Calculations on rhombohedral BaPd2Zn in #166 with DFT-r2SCAN yield an elastic constant (C11) of 106 GPa, an elastic constant (C12) of 38.3 GPa, an elastic constant (C13) of 27.2 GPa, an elastic constant (C33) of 88.6 GPa, an elastic constant (C44) of 13.2 GPa and an elastic constant (C14) of 0.9 GPa.
With r2SCAN+U, we obtain for CaFeV(P2O7)2 in P1 an elastic constant (C44) of 57.5 GPa, an elastic constant (C55) of 55.7 GPa, an elastic constant (C66) of 24.7 GPa, an elastic constant (C14) of -6.2 GPa, an elastic constant (C15) of 2.9 GPa and an elastic constant (C16) of 20.7 GPa.
Calculations on CaCTeO5 in Pbca with DFT-r2SCAN yield an elastic constant (C44) of 31.8 GPa, an elastic constant (C55) of 40.6 GPa and an elastic constant (C66) of 40.9 GPa.
Calculations on SrCa3Ni2 in C2/m with r2SCAN+rVV10 yield an elastic constant (C44) of 16.4 GPa, an elastic constant (C55) of 11.6 GPa, an elastic constant (C66) of 12.2 GPa, an elastic constant (C15) of 6.4 GPa, an elastic constant (C25) of -1.9 GPa and an elastic constant (C35) of 2.2 GPa.
With DFT-r2SCAN, we obtain for orthorhombic AuGe2P4Si in #42 an elastic constant (C44) of 54.2 GPa, an elastic constant (C55) of 50.6 GPa and an elastic constant (C66) of 34.2 GPa.
With DFT-r2SCAN, we obtain for monoclinic F7YZr in #4 an elastic constant (C44) of 26.8 GPa, an elastic constant (C55) of 23.7 GPa, an elastic constant (C66) of 77.9 GPa, an elastic constant (C15) of 6.2 GPa, an elastic constant (C25) of 12.5 GPa and an elastic constant (C35) of -6.7 GPa.
Calculations on Sc3AgAu in Cmcm with DFT-r2SCAN yield an elastic constant (C11) of 131 GPa, an elastic constant (C12) of 71.9 GPa, an elastic constant (C13) of 58.0 GPa, an elastic constant (C22) of 109 GPa, an elastic constant (C23) of 72.0 GPa and an elastic constant (C33) of 132 GPa.
Calculations on triclinic AgBSe2 in #2 with r2SCAN+rVV10 yield an elastic constant (C44) of 8.1 GPa, an elastic constant (C55) of 5.9 GPa, an elastic constant (C66) of 13.4 GPa, an elastic constant (C14) of -2.3 GPa, an elastic constant (C15) of 0.7 GPa and an elastic constant (C16) of -4.5 GPa.
Calculations on rhombohedral Sr2NH (strontium nitride hydride) in #166 with DFT-r2SCAN yield an elastic constant (C11) of 108 GPa, an elastic constant (C12) of 26.2 GPa, an elastic constant (C13) of 18.8 GPa, an elastic constant (C33) of 64.0 GPa, an elastic constant (C44) of 24.7 GPa and an elastic constant (C14) of -0.7 GPa.
Calculations on barite-type barium fluoroberyllate with DFT-r2SCAN yield an elastic constant (C11) of 107 GPa, an elastic constant (C12) of 47.6 GPa, an elastic constant (C13) of 44.4 GPa, an elastic constant (C22) of 82.2 GPa, an elastic constant (C23) of 33.9 GPa and an elastic constant (C33) of 115 GPa.
With DFT-r2SCAN, we obtain for tetragonal Co3Hf2Zr in #123 an elastic constant (C11) of 254 GPa, an elastic constant (C12) of 90.1 GPa, an elastic constant (C13) of 89.8 GPa, an elastic constant (C33) of 255 GPa, an elastic constant (C44) of 75.6 GPa and an elastic constant (C66) of 76.6 GPa.
Calculations on CrRu3Ga2 in P4/mmm with DFT-r2SCAN yield an elastic constant (C11) of 355 GPa, an elastic constant (C12) of 159 GPa, an elastic constant (C13) of 169 GPa, an elastic constant (C33) of 343 GPa, an elastic constant (C44) of 136 GPa and an elastic constant (C66) of 135 GPa.
With DFT-r2SCAN, we obtain for hexagonal Ag2Mg6Ni in #189 an elastic constant (C11) of 92.8 GPa, an elastic constant (C12) of 48.8 GPa, an elastic constant (C13) of 46.1 GPa, an elastic constant (C33) of 69.3 GPa and an elastic constant (C44) of 35.6 GPa.
Calculations on cubic AgCu2Zr in #225 with DFT-r2SCAN yield an elastic constant (C11) of 163 GPa, an elastic constant (C12) of 124 GPa and an elastic constant (C44) of 66.2 GPa.
With DFT-r2SCAN, we obtain for Na3SbS3 in P213 an elastic constant (C11) of 42.7 GPa, an elastic constant (C12) of 16.3 GPa and an elastic constant (C44) of 12.9 GPa.
Calculations on spinel cobalt ferrite with r2SCAN+U yield an elastic constant (C11) of 247 GPa, an elastic constant (C12) of 151 GPa and an elastic constant (C44) of 93.7 GPa.